Simulation summary

compound, theory, remark, result
P21/m Pt6Si5(001) on P-6m2 InSe(0001), r2SCAN+rVV10, -, minimum interfacial distance 2.53 angstrom; interfacial dipole energy 0.72 eV
RuO2(110) (rutile structure)–Pt(111) interface, r2SCAN+rVV10, -, interfacial work of separation 1.77 J m⁻²; adhesion work (no more than twice the surface energy of the metal) 1.77 J m⁻²; contact angle θ 99 degrees; interface spacing 1.68 angstrom
crystalline HfZrN2 on amorphous Al2O3 with 4.5 O/nm² between them, r²SCAN, a learned potential made the glass, work function of the metal surface exposed by separating the interface 5.191 eV
amorphous Sc2Ti2O7/Si gate stack, r²SCAN, a learned potential made the glass; this method failed its lab check, insulator density 3.441 g cm⁻³; high-frequency dielectric constant of the insulator 4.305
Pd2Ga/Ge(111) Schottky contact, r2SCAN with HSE06 band edges, this method failed its lab check, electron injection barrier 0.67 eV; hole injection barrier -0.01 eV
"GdSi2/Si(110) Schottky contact, with Sb segregated at the interface", r2SCAN with HSE06 band edges, this method failed its lab check; 4f levels left out, electron injection barrier 0.74 eV; hole injection barrier 0.38 eV
amorphous Si0.7Ge0.3O2/Si gate stack, r2SCAN with hybrid band edges, a learned potential made the glass; this method failed its lab check, CBO (Si0.7Ge0.3O2 relative to Si) 2.339 eV; VBO (Si relative to Si0.7Ge0.3O2) 4.699 eV
Sc3RuC4/CdTe(001) Schottky contact, r2SCAN with HSE06 band edges, this method failed its lab check, electron injection barrier 0.30 eV; hole injection barrier 0.94 eV
Ta2N(10-10) on TiGa3(112), r2SCAN+rVV10, -, interfacial work of separation 3.68 J m⁻²; minimum interfacial distance 2.09 angstrom; interfacial contact potential 0.12 eV
"interface of ZnSSe (Se fraction 0.25) with GaAsP (P fraction 0.75), coherently strained to (110)-oriented AlP", HSE06 + spin-orbit coupling, -, VBO (ZnS0.75Se0.25 relative to GaAs0.25P0.75) -1.048 eV; computed band gap of ZnS0.75Se0.25 2.970 eV; computed band gap of GaAs0.25P0.75 2.036 eV
RhO2/ZnO(10-10) Schottky contact, r2SCAN with HSE06 band edges, this method failed its lab check, electron injection barrier 0.95 eV; hole injection barrier 1.55 eV
amorphous CaZrO3 on GaN, r2SCAN with hybrid band edges, a learned potential made the glass, VBO (GaN relative to CaZrO3) 1.033 eV
hexagonal CdS(10-10) on HfSiO4(100), r2SCAN+rVV10, -, interfacial work of separation 0.38 J m⁻²; minimum interfacial distance 2.42 angstrom; interfacial dipole energy 0.64 eV
amorphous SiO2/largely crystalline HfO2 carrying 3.6×10¹⁴ cations/cm² of Y oxide as a layer, r2SCAN with HSE06's opening, a learned potential made the glass; this method failed its lab check, computed band gap E_g of the slab 5.003 eV
Pm-3m BaZrO3(100) on Pm-3m RuAl(100), r2SCAN+rVV10, this method missed its lab check, bulk static ε_r of the film material along the surface normal 50.1; ion-clamped dielectric constant of the film's bulk crystal perpendicular to the film plane 4.51
VH2 on β-Ga2O3(100), r²SCAN, -, interfacial energy σ 1.26 J m⁻²
Au(Re) alloy at 400 K, r²SCAN, -, intergranular segregation free energy -0.074 eV; ΔE_seg (deepest site) -0.073 eV; volume increase per atom of solute in solid solution -1.558 Å³
Ni2Si/Si(111) Schottky contact, r²SCAN, -, interfacial energy σ 0.51 J m⁻²
monoclinic HfZrO4(001) [ferroelectric hafnia (100)] covered by V3Sb(100), r2SCAN+rVV10 with HSE06 band edges, this method failed a lab check: a barrier's change between two metals on one substrate, electron injection barrier 1.68 eV; hole injection barrier 4.04 eV
Si2N2O(110) (sinoite structure)–Ni(001) interface, r2SCAN+rVV10, -, interface spacing 1.72 angstrom
WC(10-11) on rhombohedral MoS2(0001), r2SCAN+rVV10, -, minimum interfacial distance 2.42 angstrom; interfacial dipole energy -0.63 eV
NdSb(100) on YBO3(100), r2SCAN+rVV10, this method failed a lab check: work of separation, interfacial work of separation 0.92 J m⁻²
"Sc3Si5/Si(111) Schottky contact, with C segregated at the interface", r2SCAN with HSE06 band edges, this method failed its lab check, electron injection barrier 0.13 eV; hole injection barrier 0.99 eV
PdHg(101) on TiO2(110) (P42/mnm), r2SCAN+rVV10, this method failed a lab check: work of separation, interfacial work of separation 0.62 J m⁻²
PdCoO2(01-15) on LaOF(101), r2SCAN+rVV10, -, minimum interfacial distance 1.86 angstrom; interfacial dipole energy 0.75 eV
Ni3B on c-BN(110), r2SCAN with HSE06 band edges, this method failed its lab check, electron injection barrier 2.78 eV; hole injection barrier 3.01 eV
C(001) (diamond structure)–CuAu(101) interface, r2SCAN+rVV10, this method failed its lab check, interfacial work of separation 2.68 J m⁻²; adhesion work (no more than twice the surface energy of the metal) 2.68 J m⁻²; contact angle θ 25 degrees
In/3C-SiC(110) Schottky contact, r²SCAN, -, interfacial energy σ 1.93 J m⁻²
V-terminated V3Si(001) (A15 structure)–Ti(0001) interface, r2SCAN+rVV10, -, interfacial work of separation 4.38 J m⁻²; adhesion work (no more than twice the surface energy of the metal) 4.38 J m⁻²; contact angle θ 35 degrees; interface spacing 1.46 angstrom
C2/m As2Te3(001) on Pna21 CdP2(100), r2SCAN+rVV10, -, interfacial work of separation 0.45 J m⁻²; minimum interfacial distance 2.35 angstrom; interfacial dipole energy -0.01 eV
CdTe(110) grown on SnO(001), r2SCAN+rVV10 with HSE06 band edges, -, VBO (CdTe relative to SnO) -1.04 eV; CBO (CdTe relative to SnO) 0.01 eV
R-3m PtCoO2(01-12) on Cmcm CaSO4(100), r2SCAN+rVV10, this method failed a lab check: work of separation, interfacial work of separation 0.94 J m⁻²